Simulation summary

With PBEsol on HSE06 geometries, we obtain for a vanadium-for-Si substitution in 4H-silicon carbide (4H polytype, charge 0, spin 1/2, on the quasi-cubic site of Si, about Cs symmetry, nucleus: Si with 4 C at 1.87 to 1.90 Å, 3.07 Å from the atom with the most spin, mean of 2 alike) (remark: a mean over unlike nuclei or directions; not a gapped ground state in this method; the isotropic part lacks core polarization) an isotropic ²⁹Si hyperfine coupling a of -30.2 MHz and an axial ²⁹Si hyperfine coupling b (A∥ = a + 2b) of -1.30 MHz.